We ran DFT-r2SCAN on LaCuAl3 (space group I4mm) and found that its compression modulus is 86 GPa. When Mn2Ir5AlB2 (space group P4/mbm) is calculated with DFT-r2SCAN, the compression modulus is 249 GPa.